1. non-crystalline Mo$_{60}$Si$_{15}$O$_{25}$, from a melt-quench simulation: DFT-PBEsol (remark: a learned potential made the glass) shortest Si–Si distance 2.43 Å, min. Si-to-O NN distance 1.60 Å, min. Si-to-Mo NN distance 2.31 Å, shortest O–O distance 2.24 Å, min. O-to-Mo NN distance 1.90 Å, shortest Mo–Mo distance 2.27 Å